SevenNet-0 (machine-learned potential) gives MnIn in P6/mmm (+2% uniaxial strain along [11-20]) a volume per atom of 20 Å^3/atom. LC-ωPBE gives In2Al2AsP3 in P3m1 a volume per atom of 23 Å^3/atom.